Simulation summary

Ba2PdSe(11-20) slab (space group #166), 6.8 Å film by r²SCAN -> surface energy 0.68 J/m²
K2PbSnAs2(11-20) slab (space group #156), 10.5 Å film by GGA-PBEsol -> surface energy 0.46 J/m²
Zr8CN2(010) slab (space group #12), 11.5 Å film by PET-OMAD-S (machine-learned potential) -> surface energy 1.80 J/m²
BaMnP(100) slab (space group #129), 3.8 Å film by HSE03 (remark: doubtful: it includes the strain energy of another functional's geometry) -> surface energy 0.68 J/m²
Pd7InGe2(100) slab (space group #139), 6.0 Å film by r²SCAN -> surface energy 1.33 J/m²
Zn3SSe2(100) slab (space group #119), 3.9 Å film by r²SCAN -> surface energy 0.37 J/m²
Mg5AgIn4 (space group P4/mmm), (110) surface, 6.9 Å film by PET-OMat-S (machine-learned potential) -> surface energy 0.54 J/m²
Mg4AlSn(101) slab (space group #123), 15.4 Å film by PET-MAD-S 1.6 (machine-learned potential) -> surface energy 0.60 J/m²
Ti3Nb2Al2 (space group R-3m), (10-11) surface, 7.6 Å film by PET-OMat-S (machine-learned potential) -> surface energy 2.16 J/m²
ZrCuGa(100) slab (space group #62), 6.5 Å film by HSE (remark: doubtful: it includes the strain energy of another functional's geometry) -> surface energy 2.13 J/m²
ScPo (space group P63/mmc), (11-20) surface, 4.0 Å film by PET-MAD-S 1.6 (machine-learned potential) -> surface energy 0.38 J/m²
CoPTe (space group Pmn21), (100) surface, 5.4 Å film by HSE (remark: doubtful: it includes the strain energy of another functional's geometry) -> surface energy 1.20 J/m²
Ti2Pt2Pd (space group P4/mbm), (100) surface, 3.6 Å film by HSE (remark: doubtful: it includes the strain energy of another functional's geometry) -> surface energy 1.91 J/m²
FeB-type TiSi(110) slab, 7.9 Å film by PET-OMAD-S (machine-learned potential) -> surface energy 2.03 J/m²
CaP4 (space group P21/c), (010) surface, 7.7 Å film by HISS (remark: doubtful: it includes the strain energy of another functional's geometry) -> surface energy 0.94 J/m²
Ir3Ni7(110) slab (space group #12), 10.4 Å film by r²SCAN -> surface energy 2.71 J/m²